1. θ-TaN(0001) with 1 ML NH on the bulk-continuation N sites, reaction N-Ta(NMe2)4* + H → N-Ta(NMe2)3(NMeCH2)* + H2 (hydrogen abstraction by a radical; following N-H* + Ta(NMe2)5 → N-Ta(NMe2)4* + HNMe2; the grafted Ta is bonded to one N of the surface), 0.89 nm² cell: RPBE//r2SCAN+rVV10 (remark: not checked against measurements; its electronic state is in doubt) E_a (relative to the adsorbed state) -0.04 eV, transition-state energy relative to the separated reactants 0.01 eV, barrier for the back reaction of the adsorbed products 1.01 eV, overall energy barrier including desorption (largest rise from any state to a later one) 0.05 eV
2. bare GaAs(001)-c(4×4)α, reaction PH2C(CH3)3(g) → PHC(CH3)3* + H* (dissociative adsorption; PHC(CH3)3 goes to the Ga atom and H to the As atom) at the two atoms of one dimer (bare Ga and bare As), the dimer is the middle one of its block, 1.28 nm² cell: RPBE//r2SCAN+rVV10 (remark: r2SCAN+rVV10 missed its lab check on barriers) E_a (relative to the adsorbed state) 1.30 eV, transition-state energy relative to the separated reactants 0.98 eV, activation energy of the reverse reaction 0.70 eV
3. otherwise H-covered GaN(0001), strained by +3.0% in its plane, reaction NH3(g) + CH3* → NH2* + CH4(g) (exchange with a surface group; the molecule's H atom bonds to the surface group's C atom, and the rest of the molecule stays on the surface) at a surface Ga atom, H on three top atoms in four, a neighbouring Ga bears H, 1.11 nm² cell: RPBE//r2SCAN+rVV10 (remark: not checked against measurements) E_a (relative to the adsorbed state) 1.50 eV, transition-state energy relative to the separated reactants 0.37 eV, barrier for the back reaction of the adsorbed products 0.42 eV
4. clean AlN(000-1)-(2×2) surface with Al adatoms, reaction AlCl3(g) → AlCl2* + Cl* (dissociative adsorption; AlCl2 goes to the N rest atom and Cl to the Al adatom) at an adatom and the nearest rest atom (bare Al and bare N), 1.00 nm² cell: RPBE//r2SCAN+rVV10 (remark: r2SCAN+rVV10 missed its lab check on barriers) forward barrier from the adsorbed state 0.39 eV, transition-state energy relative to the separated reactants -3.58 eV, activation barrier for the reverse reaction 1.31 eV